Crystal & Symmetry & Method & Result \\
\hline
orthorhombic Hg$_{2}$Mg$_{3}$Na & Pmma, No. 51 & r²SCAN & bulk modulus B$_{0}$ 42 GPa \\
tetragonal ordered Cd$_{0.75}$Zn$_{0.25}$Se & I$\bar{4}$2m, No. 121 & HSE06 & computed E$_{gap}$ 1.63 eV \\
Cu2HgSnTe4 & I-42m & r2SCAN+rVV10 & net magnetization 0.00 μB/atom \\
monoclinic Ga$_{3}$CuAs$_{2}$Te$_{2}$ & C2, No. 5 & r2SCAN+rVV10 & net magnetization 0.00 μB/atom \\